TaZn2 (P63/mmc): calculated and measured properties

### Lattice constant a
| source | value | notes |
|---|---|---|
| DFT-PBE | 5.06 Å | calculated |
| DFT-r2SCAN | 5.007 Å | calculated |
| lab | 5.07 Å | MgZn2 type (C14) |

### Lattice constant c
| source | value | notes |
|---|---|---|
| DFT-r2SCAN | 8.036 Å | calculated |
| DFT-PBE | 8.105 Å | calculated |
| lab | 8.21 Å | MgZn2 type (C14) |